Simulation summary

Crystal & Case & Functional & Remark & Result \\
\hline
adsorbed-state dissociation Al(N(CH$_{3}$)$_{2}$)(C$_{2}$H$_{5}$)* → Al(C$_{2}$H$_{5}$)* + N(CH$_{3}$)$_{2}$* on Al$_{3}$Sc(111) terminated by both Al and Sc & - & RPBE//rev-vdW-DF2 & this method puts whole depositions too far uphill & reaction energy with each species adsorbed separately 0.30 eV \\
amorphous form of AlOF & ligand transfer F* + Si(CH3)4 → CH3* + SiF(CH3)3, which hands CH3 to a top Al atom (originally bonded to 4 F and 2 O), in-plane supercell area: 1.39 nm2 & RPBE//r2SCAN+rVV10 & not checked against measurements; one site of one small amorphous model; the ligand ends on another atom; the starting site has a lower form & overall reaction energy, separated reactants to separated products 0.66 eV; product desorption energy -1.22 eV \\